Calculated properties

At the SevenNet-0 (machine-learned potential) level, monoclinic AgInTe2O8 (C2/m, monoclinic) shows a formation energy of -0.89 eV per atom.
At the PET-OMAD-S (machine-learned potential) level, orthorhombic PtZn3 (Pmm2, orthorhombic) shows a formation energy of -0.35 eV per atom.
At the RPA@r²SCAN level, tetragonal Li2PdH4 (I4/mmm, tetragonal) shows a formation energy of -0.29 eV per atom.
At the RPA@r²SCAN level, monoclinic Sr2O5I (C2, monoclinic) shows a formation energy of -1.80 eV per atom.
According to r2SCAN, VSi (Pnma) has a formation energy of -0.42 eV per atom.
According to r2SCAN, monoclinic La2CuAgPt4Zn4 (P2/m, monoclinic) has a formation energy of -0.70 eV per atom.
According to HSE06, La3LuSe4F4 (Imm2) has a formation energy of -3.12 eV per atom.
According to r²SCAN+D3(BJ), AgPS (Pnma) (remark: doubtful: it includes the strain energy of another functional's geometry) has a formation energy of -0.18 eV per atom.
At the r²SCAN+D4 level, Ag4HClBr2 (P2/m) shows a formation energy of -0.37 eV per atom.
According to HSE06, AuIrS2 (R-3m) has a formation energy of -0.49 eV per atom.
According to LDA, trigonal Mg3Cu2 (P-3m1, trigonal) (remark: doubtful: it includes the strain energy of another functional's geometry) has a formation energy of -0.01 eV per atom.
According to vdW-DF-cx, orthorhombic CsPbBr3 (Cmcm, orthorhombic) (remark: doubtful: it includes the strain energy of another functional's geometry) has a formation energy of -1.53 eV per atom.
At the PBEsol level, tetragonal FeNi2HgN (P4/mmm, tetragonal) shows a formation energy of -0.07 eV per atom.
At the PET-MAD-S 1.6 (machine-learned potential) level, Rb5CuSbAs (R3m) shows a formation energy of -0.45 eV per atom.
At the HSE06 level, Nb2TiSiC4 (P3m1) shows a formation energy of -0.06 eV per atom.
At the LDA level, Ba2NiHg (R3m) shows a formation energy of -0.23 eV per atom.
At the r2SCAN level, rhombohedral K2ScTlI6 (R3, rhombohedral) shows a formation energy of -1.54 eV per atom.
According to r²SCAN+D3(BJ)+SOC, cubic ZrIrBi (F-43m, cubic) has a formation energy of -0.73 eV per atom.
According to MS0, Sr2SiGeO6 (Fm-3m) has a formation energy of -2.63 eV per atom.
According to PBEsol, tetragonal SrMgAu5 (I-4m2, tetragonal) has a formation energy of -0.53 eV per atom.
At the HSE06 level, hexagonal HfNiAs (P63/mmc, hexagonal) shows a formation energy of -0.91 eV per atom.
According to SevenNet-l3i5 (machine-learned potential), Cu4Cd2SiGeS8 (Pm) has a formation energy of -0.47 eV per atom.
According to r2SCAN, Ge3C (R-3m) has a formation energy of 0.56 eV per atom.
According to LDA, rhombohedral Cd3Zn2SeTe4 (R3m, rhombohedral) (remark: doubtful: it includes the strain energy of another functional's geometry) has a formation energy of -0.37 eV per atom.